Calculated properties

## N_O near the a-SiO2/a-InGaZnO4 interface, 1.3 Å into the amorphous InGaZnO4 from interface 1
HISS results
remark: one site in one model; one charge is only metastable; the glass itself may hold the carrier; includes a wider rearrangement of the stack; an unsure charge correction; its depth differs with its charge; the same calculation in HSE06 missed its lab check
transition level above valence band of amorphous InGaZnO4 (+2/+1): 3.83 eV